DFT results

According to r²SCAN+rVV10, a free-standing (101) film of 6 cation layers cut from tetragonal (P42/nmc) Hf0.5Zr0.5O2 (indexed on a 3.6 × 3.6 × 5.2 Å cell, Hf and Zr in alternate planes, 1×2 cell, bare, doped with 2 La for Hf and 1 O vacancy per 90 Å² cell, dopants in the outermost cation layer at the face with the lower vacuum level before doping) (remark: not checked against measurements) has a mean doping-induced bond-vector change in cation layer 1 from the face with the higher pre-doping vacuum level of 0.05 Å, a mean doping-induced bond-vector change in cation layer 2 from the face with the higher pre-doping vacuum level of 0.05 Å, a mean doping-induced bond-vector change in cation layer 3 from the face with the higher pre-doping vacuum level of 0.08 Å, a mean doping-induced bond-vector change in cation layer 4 from the face with the higher pre-doping vacuum level of 0.15 Å, a mean doping-induced bond-vector change in cation layer 5 from the face with the higher pre-doping vacuum level of 0.29 Å and a mean doping-induced bond-vector change in cation layer 6 from the face with the higher pre-doping vacuum level of 0.46 Å.
At the r²SCAN+rVV10 level, a free-standing rutile (P42/mnm) TiO2(110) slab with 6 cation layers (2×1 cell, bare, doped with 1 Sr for Ti and 1 O vacancy per 38 Å² cell, dopants in the second cation layer) (remark: not checked against measurements) shows a layer-resolved mean bond-vector change on doping, cation layer 1 from the dopant side of 0.16 Å, a layer-resolved mean bond-vector change on doping, cation layer 2 from the dopant side of 1.05 Å, a layer-resolved mean bond-vector change on doping, cation layer 3 from the dopant side of 0.22 Å, a layer-resolved mean bond-vector change on doping, cation layer 4 from the dopant side of 0.10 Å, a layer-resolved mean bond-vector change on doping, cation layer 5 from the dopant side of 0.03 Å and a layer-resolved mean bond-vector change on doping, cation layer 6 from the dopant side of 0.01 Å.
According to r²SCAN+rVV10, a free-standing (100) slab of polar orthorhombic (Pca21) ZrO2 with 6 cation layers (polar axis c, 1×2 cell, bare, doped with 1 Ti for Zr per 51 Å² cell, dopants in the middle layers) (remark: not checked against measurements; includes the doped film's leaving its phase) has an average bond-vector distortion on doping, cation layer 1 from the surface, two-face average of 0.26 Å, an average bond-vector distortion on doping, cation layer 2 from the surface, two-face average of 0.39 Å and an average bond-vector distortion on doping, cation layer 3 from the surface, two-face average of 0.44 Å.
At the r²SCAN+rVV10 level, a free-standing rutile (P42/mnm) TiO2(110) slab with 6 cation layers (2×1 cell, bare, doped with 2 Nd for Ti and 1 O vacancy per 38 Å² cell, dopants in the second cation layer) (remark: not checked against measurements) shows a layer-resolved mean bond-vector change on doping, cation layer 1 from the dopant side of 0.24 Å, a layer-resolved mean bond-vector change on doping, cation layer 2 from the dopant side of 1.11 Å, a layer-resolved mean bond-vector change on doping, cation layer 3 from the dopant side of 0.15 Å, a layer-resolved mean bond-vector change on doping, cation layer 4 from the dopant side of 0.04 Å, a layer-resolved mean bond-vector change on doping, cation layer 5 from the dopant side of 0.02 Å and a layer-resolved mean bond-vector change on doping, cation layer 6 from the dopant side of 0.01 Å.
According to r²SCAN+rVV10, a free-standing (111) film of 6 cation layers cut from cubic (fluorite, Fm-3m) CeO2 (1×2 cell, bare, doped with 2 Y for Ce and 1 O vacancy per 102 Å² cell, dopants in the outermost cation layer) (remark: not checked against measurements) has a layer-resolved mean bond-vector change on doping, cation layer 1 from the dopant side of 0.26 Å, a layer-resolved mean bond-vector change on doping, cation layer 2 from the dopant side of 0.07 Å, a layer-resolved mean bond-vector change on doping, cation layer 3 from the dopant side of 0.02 Å, a layer-resolved mean bond-vector change on doping, cation layer 4 from the dopant side of 0.01 Å, a layer-resolved mean bond-vector change on doping, cation layer 5 from the dopant side of 0.00 Å and a layer-resolved mean bond-vector change on doping, cation layer 6 from the dopant side of 0.00 Å.